Simulation summary

Calculations on tetragonal InAuCu2 [P4/mmm, No. 123] with HISS yield a bulk elastic modulus of 118 GPa.